GW (G₀W₀@PBE) gives rock-salt lead monotelluride [Fm-3m] (under an applied pressure of 6 GPa) a computed band gap of 0.58 eV. As measured, PbTe (cubic, Fm-3m) at ambient pressure has a band gap of 0.29 eV (300 K). HSE03 predicts that HfWO5 [Pmn2_1] has a computed band gap of 2.03 eV. HSE06@PBE gives Ag2ZnSnS4 [I-42m] (-1.5% biaxial strain in the (110) plane) a computed band gap of 1.18 eV. vdW-DF gives PbSnSeTe [R3m] a computed band gap of 0.82 eV. HSE06 predicts that Na6Se2O8FCl [Fm-3m] (with the lattice vectors of Na6S2O8FCl) has a computed band gap of 6.10 eV. r²SCAN predicts that a 2D form of Mo2SeS3 (-0.8% in-plane biaxial strain) has a computed band gap of 1.95 eV. PBEsol gives Al2GaP2As [P3m1] (+2% uniaxial deformation along [11-20]) a computed band gap of 1.00 eV. r²SCAN gives HfTiS4 [Cmmm] a computed band gap of 0.21 eV. PBE predicts that HfSi3O8 [Immm] has a computed band gap of 3.63 eV. LDA predicts that MnFe [P4/nmm] (+1.5% biaxial strain in the (001) plane, other dimensions held) has a computed band gap of 0.00 eV. PBEsol gives spinel MnRh2O4 a computed band gap of 0.60 eV. HSE06@PBE predicts that YAlO3 [Imma] (-2% biaxial strain in the (001) plane) has a computed band gap of 6.15 eV. PBE+D3 gives Zn2SSe [P3m1] a computed band gap of 1.52 eV. HSE06 gives LiBiO3 [R-3c] (on the lattice of LiNbO3) a computed band gap of 2.45 eV. In experiments on unstrained LiBiO3 (Pccn), the optical gap is 1.8 eV (diffuse reflectance). HSE06@PBE predicts that HfPtS4 [P2/m] ((100)-plane biaxial strain: -3.6%) has a computed band gap of 1.04 eV. HSE06 gives ScGa3O6 [Cm] a computed band gap of 4.60 eV. LAK predicts that a 2D form of MoS2 (moly disulfide) (+2% in-plane biaxial strain) has a computed band gap of 1.12 eV. PBEsol0 predicts that LaInO2Se [P2/m] (under an applied pressure of 10 GPa) (remark: doubtful: the step to a band edge, which was taken from another method's bands, may not hold here) has a computed band gap of 0.00 eV. PW91 gives a 2D form of C (carbon) (in-plane uniaxial ε = +1%, ⊥ shortest lattice translation, other dimensions kept constant) a computed band gap of 0.00 eV. PBE0@PBE predicts that β-quartz beryllium difluoride has a computed band gap of 11.14 eV. r²SCAN predicts that HgZn3S4 [P3m1] (+3.38% shear strain between [1-100] and [11-20]) has a computed band gap of 1.11 eV. PBEsol predicts that In3GaSbAs3 [Pmm2] (+2% (001) biaxial strain, out-of-plane dimension fixed) has a computed band gap of 0.00 eV. LDA predicts that MoSnO4 [Cmmm] has a computed band gap of 0.00 eV. PBEsol0 predicts that In8SeSTe6 [Cmm2] (under an applied pressure of 3 GPa) (remark: doubtful: the step to a band edge, which was taken from another method's bands, may not hold here) has a computed band gap of 0.68 eV.